Simulation summary

[LAK] CaHfSb2 in R3m: density of states within about 0.2 eV of the Fermi level = 0.224 states/eV per atom, mean Fermi velocity = 5.756 10⁵ m/s
[PET-MAD-S 1.6 (machine-learned potential)] Pt2Ta in Cmcm, [001]–[100] shear strain: +3% (remark: without LO-TO splitting): highest zone-center phonon = 178 cm⁻¹
[Stillinger-Weber (force field)] Cd4HgSeTe4 in R3m: elastic constant C44 = 18.28 GPa, Poisson's ratio (Hill average) = 0.303, longitudinal speed of sound in a polycrystal = 3.365 km/s, transverse speed of sound in a polycrystal = 1.789 km/s, elastic Debye temperature = 186.3 K
[rVV10] Se3TaTeW in P3m1: density of states within about 0.2 eV of the Fermi level = 0.564 states/eV per atom
[PET-MAD-S 1.6 (machine-learned potential)] Cd5SSe5Zn in R3: shear modulus (Hill average) = 16.03 GPa, Young's modulus (Hill average) = 43.58 GPa, elastic constant C11 = 75.69 GPa, elastic constant C12 = 42.95 GPa, elastic constant C13 = 35.98 GPa, elastic constant C33 = 83.88 GPa
[r2SCAN meta-GGA] AuPtRuV in Pmmm (remark: doubtful: two programs disagree under PBEsol): density = 15.12 g/cm³
[DFT-LDA] Al4Co3Rh in P4/mmm: density of states within about 0.2 eV of the Fermi level = 0.473 states/eV per atom
[HISS] ZrPt2S2Te4 in P3m1, +2.25% biaxial strain in the (0001) plane, other dimensions held: computed band gap = 0.0 eV